Simulation summary

Q: What does DFT-LDA give for NbW5 (space group #12)?
A: The atomic volume is 15.7 Å3/atom.

Q: What does PET-OMat-S (machine-learned potential) give for Cu3AsS3Se (space group #40)?
A: The atomic volume is 19.5 Å3/atom.